DFT results

Formula  Space group  Method  Inverse screening length [Å⁻¹]
HfTi3O8  P-1  a fit to the RPA's screening (on r2SCAN's bands)  1.47
Cd3Ga2Te6  C2  a fit to the RPA's screening (on r2SCAN's bands)  1.14
ZnAlON  Pmc21  a fit to the RPA's screening (on r2SCAN's bands)  1.41
Mg2V2O7  P-1  a fit to the RPA's screening (on r2SCAN's bands)  1.38